Simulation summary

| formula | symmetry | functional | remark | result |
|---|---|---|---|---|
| La2RhPt6B | R-3m | r2SCAN | - | shortest Pt–B distance 2.09 angstrom; shortest Rh–Pt distance 2.66 angstrom; shortest La–Pt distance 3.10 angstrom |
| CsNbO3 | P21/c | r2SCAN | - | elastic shear modulus 17.4 GPa; modulus of elasticity 46.0 GPa; Poisson coefficient 0.32; density 4.79 g cm⁻³; bulk modulus B 41.2 GPa; universal anisotropy factor AU 0.85 |
| C4H8Cl2O | C2/c | r²SCAN+rVV10 | - | me* (DOS) 7.8 mₑ; conduction-band effective DOS at 300 K 5.5e+20 cm⁻³; energy separation to the next conduction band 0.00 eV; mh* 13 mₑ; valence band DOS mass 11 mₑ; effective density of states in the valence band at 300 K 8.8e+20 cm⁻³ |
| Ca2Ni3RuSi4 | P-4m2 | r2SCAN | - | 3d-projected electron count per Ni site in the occupied bands 8.9; DOS-weighted average of E − EF over occupied Ni 3d states -2.29 eV; 4d-projected electron count per Ru site in the occupied bands 7.6; DOS-weighted average of E − EF over occupied Ru 4d states -2.71 eV; 3p-projected electron count per Si site in the occupied bands 3.1; DOS-weighted average of E − EF over occupied Si 3p states -3.46 eV |
| YZn5 | P6/mmm | r2SCAN | - | ħω_p (intraband, unscreened) 5.94 eV; smallest eigenvalue of the unscreened plasma frequency tensor 5.16 eV; lowest plasmon frequency 13.30 eV; plasmonic FOM (−Re ε/Im ε) at 633 nm 0.62; solar absorptance αs (opaque) 34 %; fraction of daylight transmitted by a 10-nm-thick film 28 % |
| YScTe2 | R3m | r²SCAN+rVV10 | - | DOS at EF with SOC 0.38 per eV per atom |
| Tl3Sr2PaS6 | C2/m | r²SCAN+rVV10 | - | C11 76.0 GPa; C12 24.2 GPa; C13 29.8 GPa; C22 72.4 GPa; C23 26.3 GPa; C33 65.7 GPa |
| MoFe4Rh | F-43m | r2SCAN | metallic, and in good metals electrons carry most of the heat | B/G 2.47; longitudinal speed of sound 5.65 km s⁻¹; shear wave velocity 2.90 km s⁻¹; mean sound speed 3.24 km s⁻¹; T_Debye 415 K; lower limit of lattice thermal conductivity 1.2 W/(m K) |